First-principles data

crystal	symmetry	case	theory	γ_surf [J/m2]
Bi5Ir2O12	C2/m, #12	(100)-oriented surface, outermost layer 2 Bi, subsurface 2 O	DFT (r2SCAN)	0.56
CaAg	Cmcm, #63	(001)-oriented surface, outermost layer CaAg, subsurface CaAg	DFT (r2SCAN)	0.73
Sr2ZnBi2	Ibam	(110) surface, ending in Sr over Bi	r2SCAN+rVV10	0.64
Zr3ON	R-3	(10-10) surface, ending in Zr3ON over Zr3ON	DFT (r2SCAN)	2.07